## CuAu-I ordered InGaAs2, neutral In vacancy (V(In))
r²SCAN results
remark: unsure
change of the net moment by a vacancy: 0.00 μB